{"compound": "ZnRhNiGe", "space_group": "I-4m2", "method": "r²SCAN", "ρλ along the worst axis [×10⁻¹⁶ Ω m²]": 15.2}
{"compound": "Al3Pd12V", "space_group": "P4/mmm", "method": "r²SCAN", "Fermi-level DOS projected onto V 3d orbitals (per eV per V atom)": 1.58, "Fermi-level DOS projected onto Pd 4d orbitals (per eV per Pd atom)": 0.61, "Fermi-level DOS projected onto Al 3p orbitals (per eV per Al atom)": 0.14}
{"compound": "CsV(C2O4)2·6H2O", "space_group": "C2/m", "method": "HSE", "computed energy band gap [eV]": 3.80}
{"compound": "SnPd6Mg5", "space_group": "Cmmm", "method": "r²SCAN", "mean net atomic charge of Mg from Bader analysis [e]": 1.59, "mean net atomic charge of Pd from Bader analysis [e]": -1.39, "mean net atomic charge of Sn from Bader analysis [e]": 0.37}
{"compound": "CuPd3Zr8", "space_group": "P4/mmm", "method": "r²SCAN", "E_form [eV per atom]": -0.40}
{"compound": "InAg2PdMg4", "space_group": "R-3m", "method": "r²SCAN", "Mg–Pd nearest-neighbor distance [Å]": 2.71, "Mg–Ag nearest-neighbor distance [Å]": 2.77, "Mg–In nearest-neighbor distance [Å]": 2.94}
{"compound": "Mn2P3O10", "space_group": "P21/m", "method": "r²SCAN+U shifted to the HSE06 gap", "computed absorption onset energy minus bandgap [eV]": 0.04, "E_onset (direct absorption, α = 10/μm) [eV]": 0.55, "direct optical absorption coefficient α at λ = 589 nm [per μm]": 5.1, "ideal solar cell efficiency η (thickness L = 0.5 μm, direct absorption) [%]": 14.6}
{"compound": "Pt5Pd5Ta2", "space_group": "C2/m", "method": "r²SCAN", "E_form [eV per atom]": -0.54}
{"compound": "Mg6Sb2N", "space_group": "Fm-3m", "method": "r²SCAN", "reflectivity (450 nm) [%]": 50, "reflectivity (550 nm) [%]": 45, "reflectivity (633 nm) [%]": 50, "reflectivity (650 nm) [%]": 50}
{"compound": "CoCr3P4", "space_group": "Pm", "method": "r²SCAN", "elastic stiffness C44 [GPa]": 70.5, "elastic stiffness C55 [GPa]": 133, "elastic stiffness C66 [GPa]": 120, "elastic stiffness C15 [GPa]": 7.9, "elastic stiffness C25 [GPa]": -9.2, "elastic stiffness C35 [GPa]": -0.2}
{"compound": "Zn5Hf", "space_group": "Cmmm", "method": "r²SCAN", "elastic stiffness C11 [GPa]": 183, "elastic stiffness C12 [GPa]": 89.0, "elastic stiffness C13 [GPa]": 48.9, "elastic stiffness C22 [GPa]": 147, "elastic stiffness C23 [GPa]": 77.0, "elastic stiffness C33 [GPa]": 190}
{"compound": "PaCsTeO6", "space_group": "Imma", "method": "r²SCAN", "computed energy band gap [eV]": 2.81}